Calculated properties

A neutral Zn monovacancy in Zn₂Pt₇Ca₃ (space group C2/m) (36-atom supercell, referenced to the pure elements) was studied in r2SCAN+SOC (remark: doubtful: it includes the strain energy of another functional's geometry), where its formation energy equals 1.6 eV.

CaSrB₄C₄ (space group I422) was studied in LDA (remark: doubtful: it includes the strain energy of another functional's geometry), where its formation energy per atom equals -0.3 eV atom⁻¹.

Within LDA, B substituting for Si (next to 4 Sn) in Sn5GeSi4 (space group Cm) (1 in 12) is found to have a computed energy separation between the highest filled and lowest empty states of 0.000 eV.

Cu₂Ru₆Ti₇Ta (space group C2/m) (distant pair) was studied in r2SCAN, where its electronic density of states near the Fermi level (within about 0.4 eV) equals 0.531 states/eV per atom and its E_int of the pair (< 0 for attraction) equals 0.142 eV.

La8SnBi4Te3 (space group R-3m) was studied in r2SCAN+SOC, where its electronic density of states near the Fermi level (within about 0.4 eV) equals 0.348 states/eV per atom.

Within r2SCAN, a two-dimensional (2D) nanosheet of NbHf₂Te₆ (space group C2/m) (number of layers: 1) (remark: doubtful: it includes the strain energy of another functional's geometry) is found to have a formation energy per atom of -0.8 eV atom⁻¹.

Within PBEsol, Cr substituting for V in VAgGa (space group P4/nmm) (1 in 8) is found to have an electronic density of states near the Fermi level (within about 0.4 eV) of 0.470 states/eV per atom.

A neutral Cu interstitial in Ba4Bi2O (space group P21/m) (28-atom cell, from the pure elements) was studied in MACE-MPA-0 (machine-learned potential), where its formation energy equals 0.9 eV.

A Sn-on-Cr substitution in AlB2-type chromium diboride (space group P6/mmm) (sublattice concentration 1/8) was studied in PBEsol+SOC, where its electronic density of states near the Fermi level (within about 0.4 eV) equals 0.576 states/eV per atom, its net spin magnetic moment per cell equals 11.39 μB, its largest atomic spin magnetic moment equals 1.856 μB and its highest atom-resolved orbital moment mL in absolute value equals 0.023 μB.

Within TASK, a (010) slab of α-lithium azide (film thickness 8.2 Å) is found to have an E_vac − E_CBM of 1.0 eV.

Within evGW0@r2SCAN, a Bi-on-Sb substitution (next to 6 Se) in Sb₂Se₂Te (space group R3m) (sublattice concentration 1/14) is found to have a computed largest energy gap near the Fermi level of 0.537 eV and a computed energy separation between the highest filled and lowest empty states of 0.537 eV.

A neutral Al monovacancy (site 1 of 4) in Al₄Cu₄Mo₃ (space group Cm) (33-atom supercell, referenced to the pure elements) was studied in PBEsol, where its formation energy equals 2.5 eV.